DFT results

Pt₇Fe₂ (space group P-31m), +1% [0001] uniaxial strain; PBEsol; a: 4.731 Å; c-axis length: 6.724 Å; ρ: 18.82 g cm⁻³; mean nearest-neighbour distance: 2.678 Å; min. Fe–1NN distance: 2.676 Å; longest Fe bond length in the first coordination shell: 2.731 Å
SnTaZrS₆ (space group Cm), (001) in-plane biaxial strain of +1%; r²SCAN+D3(BJ); a: 13.41 Å; b: 3.593 Å; c-axis length: 8.559 Å; ρ: 4.847 g cm⁻³; mean nearest-neighbour distance: 2.501 Å; min. Sn–1NN distance: 2.561 Å